Simulation summary

compound; symmetry; functional; result
rock-salt radium selenide; Fm-3m, No. 225; r2SCAN; bulk modulus 36 GPa
ordered Hf0.5Ti0.5Nb2S9; Pm, No. 6; vdW-DF-cx; magnetic moment 0.0 μB per atom
Tl3IO6; R3, No. 146; HSE06; theoretical band gap 2.8 eV
CdGaAsS; Pca21, No. 29; r2SCAN+rVV10; "density 5.08 g/cm³; energy above competing phases 19 meV/atom; cohesive energy 3.22 eV/atom"